Ti6Sn2H (I4/mmm)
functional: DFT (r2SCAN)
largest local moment: 0.68 μB
Js: 0.00 T
abs(P(EF)): 0.00 %
energetic preference for ferromagnetism over the lowest-lying alternative ordering: -60 meV per magnetic atom

Hf3Hg2N2 (R-3m, No. 166)
functional: DFT (r2SCAN)
E_f: -1.09 eV atom⁻¹

Sc2HfC2 (P-3m1, No. 164)
functional: DFT (r2SCAN)
V/N: 15.7 Å^3/atom

(201)-oriented KTi2S4 surface (P21/m, No. 11), slab: large
functional: DFT (r2SCAN)
DFT-r2SCAN adsorption energy of atomic hydrogen: 0.33 eV
E_ads of OH (r2SCAN): -0.45 eV
atomic hydrogen adsorption energy minus OH adsorption energy from the r²SCAN meta-GGA: 0.77 eV

Mg16GeTe18 (P3)
functional: r2SCAN+rVV10
V/N: 33.6 Å^3/atom

Ba2TaMoO6 (Fm-3m, No. 225)
functional: r2SCAN+U
V/N: 13.9 Å^3/atom

(001)-oriented Sc2SiAs surface (I41/amd, No. 141)
functional: the study of adsorption in HSE06+D4 (starting from r2SCAN's structures)
O adsorption energy (HSE06+D4): 0.16 eV

sodium hexachlorohafnate (Na2HfCl6) (R-3, No. 148), (0001)-oriented surface
functional: r2SCAN+rVV10
depth of the conduction band minimum below the vacuum level in semilocal DFT: 3.68 eV
semilocal ionisation potential IP = E_vac − EV: 8.23 eV

HfV4O6 (Pnma, No. 62)
functional: r2SCAN+U
ρ: 6.64 g cm⁻³
energy above the lowest-energy combination of other phases: 53 meV atom⁻¹

LiY6Mg22 (R3m, No. 160)
functional: DFT (r2SCAN)
modulus of elasticity in shear: 22 GPa
modulus of elasticity: 55 GPa

CoIr4 (I4/m)
functional: DFT (r2SCAN)
ρ: 20.15 g cm⁻³
energy above the lowest-energy combination of other phases: 6 meV atom⁻¹
cohesion energy: 6.64 eV atom⁻¹
D(EF): 0.77 per eV per atom

Sr2Ca4OF10 (R-3m)
functional: DFT (r2SCAN)
energy above the lowest-energy combination of other phases: 45 meV atom⁻¹

(10-1)-oriented Ga2Ge2O7 surface (P21/c, No. 14)
functional: DFT (r2SCAN)
E_surf: 1.12 J m-2

calcium pyroarsenate (Ca2As2O7) (P-1, No. 2)
functional: derived from HSE06, and from the study of self-trapping (r2SCAN, with the carrier's self-interaction removed), with any spin-orbit correction
calculated band gap (including any spin-orbit correction) minus the self-trapped electron level depth: 2.40 eV

Mg3MoO6 (R3, No. 146)
functional: DFT (r2SCAN)
net spin moment: 0.00 Bohr magnetons per atom

KMn2(PO4)3 (R-3)
functional: r2SCAN+U
surface oxygen vacancy formation energy: -0.21 eV